Within HSE06, ordered Al0.75In0.25P0.5Sb0.5 (Cm) is found to have a mixing enthalpy with respect to Cm Al2PSb and Cm In2PSb of 16.83 meV/atom.

V2Cu3Pd3 (C222) was studied in HSE03 (remark: not the ground state; doubtful: the cell and its end members may not have kept one structure), where its mixing enthalpy with respect to I4/mmm VPd3 and I4/mmm VCu3 equals -189.4 meV/atom.